1. diamond (C), Mg_C defect, defect charge of -2: HSE (remark: from a small supercell, whose images affect the defect strongly) Mg-C bond length (4 nearest C atoms) 1.82 angstrom, spring constant along the Mg–C axis for each of the 4 nearest C atoms 26.3 eV/Å²
2. Zn_Al point defect close to the interface of amorphous Al2O3 on amorphous InGaZn4O7, distance to interface 1 = 0.4 Å, in a-InGaZn4O7, O coordination number 5: HSE (remark: one site in one model; the glass itself may hold the carrier; this method missed its lab check) thermodynamic transition level ε(0/-1) relative to the valence band maximum of amorphous InGaZn4O7 0.70 eV, E_CBM(a-InGaZn4O7) − ε(0/-1) 1.78 eV, thermodynamic transition level ε(0/-1) relative to the valence band maximum of amorphous Al2O3 0.54 eV, E_CBM(a-Al2O3) − ε(0/-1) 4.90 eV
3. beta-Ga2O3, N_O–H_i pair, charge +1, spin 1/2, on the O site with 3 Ga at a mean 1.87 Å, about C1 symmetry, nucleus: Ga with 4 O at 1.81 to 1.88 Å, 3.4 Å from the atom with the most spin: DD-PBE0 on HSE06 geometries (remark: this charge is never the stable one) nuclear quadrupole coupling constant (NQCC) of gallium-69 -24.0 MHz, spin density integrated over the atom's Voronoi cell -0.001 electrons
4. N on an interstitial site at the (211) twin boundary in C11b-structured WSi2, area per solute atom of 0.85 nm²: GGA-PBEsol (remark: not checked against measurements) interstitial segregation energy from bulk WSi2 at the lowest-energy segregation site (negative if exothermic) -1.84 eV
5. HfO2:Ti (Pca2₁, Ti on 6.25% of cation sites), (111) thin film, +1% epitaxial strain, one Hf30Ti2O64 SQS supercell, lowest unconstrained path found for ferroelectric switching of 32 f.u.: r2SCAN+rVV10 V_TS per cation 34.74 Å³, theoretical band gap E_g (at the transition state) 3.78 eV
6. SiOC(CF3)(CHC(CF3)(O)) adsorbed on Ir(111): rev-vdW-DF2 (remark: this method missed its lab check; some starts fell apart, so it may be short-lived) formation energy relative to H2O(g), CH4(g), SiH4(g), HF(g) and H2(g) 6.62 eV
7. clean α-Al2O3(0001) surface, C atom (bonded to N and 3 C; C-N 1.46 Å, C-C 1.54 to 1.55 Å) of intact adsorbed W(NtBu)2(NMe2)2, at a coverage of 0.73/nm²: r2SCAN ΔSCF on r2SCAN+rVV10 geometries (remark: its lab check passed, but had no case like this) C 1s BE (vs. E_vac of the adsorbate-free surface, one-point calibration to experiment) 292.26 eV
8. amorphous In-Ga-Zn-O (In:Ga:Zn = 2:2:1), O atom (bonded to 1 In and 2 Ga; 3.89 Å from the defect) at interstitial H (charge +1; as a hydroxyl; nearest metals Ga at 2.4 Å, In at 2.5 Å, Ga at 2.7 Å, Ga at 2.8 Å and In at 3.2 Å): HSE06 on r2SCAN geometries (remark: such values missed their lab check; a learned potential made the glass) oxygen-17 quadrupolar coupling C_Q 4.78 MHz
9. YAG (Y3Al5O12) (space group Ia-3d), As on O's site: HSE (remark: a further charge may be stable; not checked against measurements) highest thermodynamically stable charge state 5 e, lowest stable charge state -1 e
10. rutile TiO2 with 1 Lu for Ti and 1 interstitial H in 8 formula units, lowest arrangement found, stress-free, space group P1, the ideal rutile cell's axes a ≤ b: GGA-PBEsol (remark: the same calculation in PBEsol on the r2SCAN+rVV10 structure missed its lab check) high-frequency dielectric constant along a 6.27, electronic dielectric constant ε_∞ along b 6.32, c-axis electronic dielectric constant 7.15
11. free-standing Hf0.5Zr0.5O2 slab (parent phase: tetragonal P42/nmc, orientation: (101), cation layers: 5), indexing basis (a, b, c) = (3.6, 3.6, 5.2) Å, interleaved Hf and Zr planes, ε_∥ = +3% (biaxial), both faces bare: r2SCAN+rVV10 (remark: not checked against measurements; it may have no barrier to the lower form; only metastable) average M–O_2c bond length on the negative polar face 2.02 angstrom, mean QTAIM charge of O coordinated by 2 cations at the negative-polarization surface -1.27 e, average M–O_3c bond length on the negative polar face 2.18 angstrom, mean QTAIM charge of O coordinated by 3 cations at the negative-polarization surface -1.35 e, average M–O_4c bond length on the negative polar face 2.22 angstrom, mean QTAIM charge of O coordinated by 4 cations at the negative-polarization surface -1.33 e
12. amorphous InGaZnO4 of low density (5.53 g/cm³), O atom (bonded to 1 In, 1 Ga and 2 Zn at 1.85 to 2.18 Å), defect-free, quenched sample 8: LAK on r2SCAN geometries (remark: such values missed their lab check; a learned potential made the glass) oxygen-17 quadrupolar coupling C_Q 2.10 MHz
13. rutile SnO2 (space group P42/mnm, No. 136), Br_O defect: r²SCAN nearest-neighbour distance d_NN of Br (neighbour: Sn), charge +1 2.42 angstrom, off-center distance of the Br dopant, charge state +1 0.48 angstrom
14. TiAl3 (space group I4/mmm, No. 139), freestanding 0.44-nm-thick (101)-oriented thin film, D022 structure, 5 atomic layers, both faces Al-terminated and cut 0.87 Å above the next Al layer, 300 K, current along [010]: PBEsol on rescaled r2SCAN geometries (remark: not checked against measurements; functionals differ widely on its moments) ballistic Landauer conductance per width 4.41 G₀/nm, conductance per unit cross-section in the ballistic limit 0.784 ×10¹⁵ S/m², (G_bal/A)/(G_bal/A)_bulk 1.43, σ/σ_bulk in the constant relaxation time approximation with τ = τ_bulk 1.38
15. H-terminated Ge(001)-(2×1), reaction BCl3(g) + H* → BCl2* + HCl(g) (exchange with a surface group; the two bonds swap partners) at a surface Ge atom, 2.56 nm² surface cell: HSE06-D3(BJ)//r2SCAN+rVV10 (remark: not checked against measurements) E_ads before reaction (negative = bound) -0.43 eV, E_rxn (separated products vs. separated reactants) 0.37 eV, reaction energy to the adsorbed product state, referenced to the separated reactants, before desorption 0.14 eV, energy cost of desorbing the gaseous product from the surface 0.22 eV
16. gaseous [InPh3]2: PBE0-D3(BJ) molecular dipole 0.98 D, energy of the highest occupied molecular orbital -6.93 eV, theoretical HOMO/LUMO gap, ΔE_H-L 5.49 eV, ZPE 1426.4 kJ mol⁻¹, standard molar entropy at 298 K 909 J/(mol K), harmonic IR peak position of the most intense band 723 cm⁻¹